## In3AsSb2 (P3m1), neutral Sb vacancy (site 2 of 2), 24-atom cell
LAK results
remark: doubtful
density of states within about 0.4 eV of the Fermi energy: 0.143 states/eV per atom

## Cu3AsSe4 (No. 121), Sn-on-As substitution, 1/4 substitution
GGA-PBE results
density of states within about 0.4 eV of the Fermi energy: 0.384 states/eV per atom

## VCl3, Mg substituting for V in a sheet, 25% Mg
GGA-PBEsol results
remark: doubtful
density of states within about 0.4 eV of the Fermi energy: 0.657 states/eV per atom
spin polarization near EF: 100 %

## YThNi4B4C2 (No. 65)
GGA-PBEsol results
density of states within about 0.4 eV of the Fermi energy: 0.462 states/eV per atom
Voigt–Reuss–Hill shear modulus: 75.29 GPa
E_Hill: 201.3 GPa
highest Γ-point phonon frequency of the simulation cell: 1278 cm⁻¹
energy of mixing ΔE_mix (reference states: ThNi2B2C and YNi2B2C, both in space group I4/mmm): 8.092 meV per atom
VRH Poisson's ratio: 0.337

## Ti3IrSi4 (Pm)
GGA-PBEsol results
density of states within about 0.4 eV of the Fermi energy: 0.570 states/eV per atom

## AgCuSn (No. 139), Zn-on-Sn substitution, doped with 25% zinc
GGA-PBEsol results
density of states within about 0.4 eV of the Fermi energy: 0.337 states/eV per atom

## FePtNi6 (No. 225)
GGA-PBEsol results
density of states within about 0.4 eV of the Fermi energy: 1.158 states/eV per atom
spin polarization near EF: -55.97 %
Voigt–Reuss–Hill shear modulus: 105.7 GPa
E_Hill: 275.4 GPa
highest Γ-point phonon frequency of the simulation cell: 300.5 cm⁻¹
max. atomic spin moment ms: 2.969 μB

## Pt3PdSi2 (No. 21)
revTPSS results
density of states within about 0.4 eV of the Fermi energy: 0.309 states/eV per atom

## CoCuAl2 (No. 123), Ru-on-Co substitution, doped with 25% ruthenium
GGA-PBEsol results
density of states within about 0.4 eV of the Fermi energy: 0.405 states/eV per atom
spin polarization near EF: -0.19 %
total magnetic moment per cell: 0.119 μB
max. atomic spin moment ms: 0.080 μB

## In5AlN2Sb4 (No. 6)
r2SCAN meta-GGA results
density of states within about 0.4 eV of the Fermi energy: 0.146 states/eV per atom

## ordered Zr0.5Ti0.5N (No. 166), neutral interstitial O atom, 28-atom supercell
GGA-PBE results
density of states within about 0.4 eV of the Fermi energy: 0.355 states/eV per atom

## CuAl2-type Zr2Ni, neutral Ni vacancy, 24-atom supercell
r2SCAN meta-GGA results
density of states within about 0.4 eV of the Fermi energy: 1.095 states/eV per atom

## NbPbS2 (P63/mmc)
r2SCAN meta-GGA results
density of states within about 0.4 eV of the Fermi energy: 0.311 states/eV per atom

## TaMoSe2Te2 (P3m1), neutral H interstitial, 24-atom cell
SCAN results
density of states within about 0.4 eV of the Fermi energy: 0.269 states/eV per atom

## LiMgPt4 (No. 174), neutral Pt-on-Mg antisite defect, 36-atom supercell
GGA-PBE results
density of states within about 0.4 eV of the Fermi energy: 0.636 states/eV per atom

## L12 Pt3Cd, Pb-on-Cd substitution, 1/8 substitution
GGA-PBEsol results
density of states within about 0.4 eV of the Fermi energy: 0.795 states/eV per atom

## TaWMoN3 (No. 156), neutral W vacancy, 24-atom supercell
GGA-PBEsol results
density of states within about 0.4 eV of the Fermi energy: 0.270 states/eV per atom

## ZnAl2 (No. 164), Ni-on-Zn substitution, -3% biaxial strain in the (0001) plane (cubic {111}), 1 in 9 substituted
GGA-PBE results
remark: doubtful
density of states within about 0.4 eV of the Fermi energy: 0.346 states/eV per atom

## LaCu2Si2 (No. 139)
GGA-PBE results
density of states within about 0.4 eV of the Fermi energy: 0.279 states/eV per atom

## NbWS3Se (No. 156)
optB88-vdW results
remark: doubtful
density of states within about 0.4 eV of the Fermi energy: 0.390 states/eV per atom

## molybdenum mononitride (MoN) (No. 156), neutral interstitial O atom, 36-atom supercell
GGA-PBEsol results
density of states within about 0.4 eV of the Fermi energy: 0.440 states/eV per atom

## CoCu (No. 123)
GGA-PBEsol results
density of states within about 0.4 eV of the Fermi energy: 1.040 states/eV per atom
spin polarization near EF: -67.45 %
max. atomic spin moment ms: 1.635 μB
Drude plasma energy ħω_p averaged over directions: 6.463 eV
ħω_p,ab: 6.476 eV
Drude plasma energy ħω_p along the c axis: 6.439 eV

## W3Zr2Si4 (C2/m)
GGA-PBEsol results
density of states within about 0.4 eV of the Fermi energy: 0.527 states/eV per atom

## Mg2SnPBr3 (No. 123)
DFT-LDA results
density of states within about 0.4 eV of the Fermi energy: 0.128 states/eV per atom